First-principles data

1. bare (10-10) face of ruthenium, MoF6 adsorbed, lateral cell area: 0.92 nm²: rev-vdW-DF2//r²SCAN+rVV10 (remark: this method missed its lab check on desorption; its electronic state is in doubt; r2SCAN+rVV10's magnetism here may be an artefact) molecular adsorption energy, E(surface + molecule) − E(surface) − E(molecule) -2.74 eV
2. bare (111) face of copper, reaction [C6H5O]* + HfCl4 → Cl* + [C6H5O]HfCl3 at a full inhibitor layer of phenol (bound by phenol → C6H5O* + ½ H2; 4.7 per nm²), less one molecule per cell,, lateral cell area: 1.48 nm²: optB88-vdW//r²SCAN+rVV10 (remark: not checked against measurements) reaction energy from the separated reactants to the separated products -0.37 eV
3. clean a-HfO2 surface, MoO2Cl2 adsorbed on a full inhibitor layer of aniline (bound by aniline → C6H6N* + H*; 1.7 per nm²), lateral cell area: 1.19 nm²: transition-state theory on r²SCAN+rVV10 (remark: not checked against measurements; one patch of a glass that a learned potential made; with estimated vibrations) molecular desorption activation energy from the local Arrhenius slope at 400 °C 1.49 eV, log10 of the prefactor of molecular desorption in s⁻¹ at 400 °C 17.0, log10 k_des (k_des in s⁻¹) for desorption of the intact molecule at 250 °C 2.6, log10 k_des (k_des in s⁻¹) for desorption of the intact molecule at 400 °C 5.9, log10 k_des (k_des in s⁻¹) for desorption of the intact molecule at 550 °C 7.9
4. TiN(111) ending in a complete oxygen layer at the would-be nitrogen sites, with every third O atom bonded to H, reaction O-H* + Ru(tmm)(CO)3 → O-Ru(CO)3(tmm·H)* (Ru(tmm)(CO)3 = tricarbonyl(trimethylenemethane)ruthenium) at a full inhibitor layer of 3-hexyne (bound by hexyne + H* → C6H11*; 3.1 per nm²), lateral cell area: 1.62 nm²: rev-vdW-DF2//r²SCAN+rVV10 (remark: not checked against measurements; a structure isn't fully relaxed; from a constrained structure, not a true saddle; other bonds change too) apparent activation energy relative to the separated reactants 3.17 eV, reaction barrier from the adsorbed state 3.51 eV, TS energy on the inhibited surface relative to that on the uninhibited surface, each at its best site 2.24 eV
5. amorphous Al2O3 with 7.2 × 10¹⁴ F atoms/cm², reaction [C6H7N]* + HfCl4 → [C6H7N]·HfCl4 at a full inhibitor layer of aniline (bound by aniline → aniline*; 0.9 per nm²), lateral cell area: 1.11 nm²: HSE06-D3(BJ)//r²SCAN+rVV10 (remark: not checked against measurements; one patch of a glass that a learned potential made; the slab has a lower form) reaction energy from the separated reactants to the separated products 1.24 eV
6. (110)-oriented Mo with a (2×1) superstructure of O in threefold hollows (one O per two surface Mo atoms), reaction [C4H9S]* + Hf(NMe2)4 → NMe2* + [C4H9S]Hf(NMe2)3 (Hf(NMe2)4 = tetrakis(dimethylamido)hafnium) at a full inhibitor layer of butanethiol (bound by BuSH → C4H9S* + ½ H2; 5.0 per nm²), less one molecule per cell,, 1.82 nm² surface unit cell, gas-phase pressure of 10 Pa: transition-state theory on optB88-vdW//r²SCAN+rVV10 (remark: not checked against measurements; a higher saddle may lie on the way; an inhibitor lifts off the surface, over an unknown barrier; from a constrained structure, not a true saddle; the reference layer relaxed to a lower form; with estimated vibrations) log10 of the rate constant from the adsorbed state in s⁻¹ at 250 °C -23.4
7. a-Si3N4 with 4.3 NH2/nm² and 4.3 NH/nm², reaction Ru(tmm)(CO)3 → Ru(tmm)(CO)2* + CO (Ru(tmm)(CO)3 = tricarbonyl(trimethylenemethane)ruthenium) at a full inhibitor layer of pinacolborane (bound by HBpin + H* → BC6H12O2* + H2; 1.7 per nm²), 1.16 nm² surface unit cell, gas-phase pressure of 10 Pa: transition-state theory on HSE06-D3(BJ)//r²SCAN+rVV10 (remark: not checked against measurements; a spectator ligand has slipped on or left its metal; from a constrained structure, not a true saddle; its edge-sharing tetrahedra may be unusually reactive; one patch of a glass that a learned potential made; the constraint may raise the top; the slab has a lower form; with estimated vibrations) log10(net TOF / s⁻¹) at 150 °C, without competing reactions -28.5, log10(net TOF / s⁻¹) at 250 °C, without competing reactions -23.1, log10(net TOF / s⁻¹) at 350 °C, without competing reactions -19.4
8. bare W(110), reaction Mo(PhEt)2 → C16H19Mo* + H* (by C-H scission; Mo(PhEt)2 = bis(ethylbenzene)molybdenum) at a full inhibitor layer of aniline (bound by aniline → C6H6N* + ½ H2; 2.7 per nm²), 1.48 nm² cell: optB88-vdW//r²SCAN+rVV10 (remark: not checked against measurements) reaction barrier from the adsorbed state 1.45 eV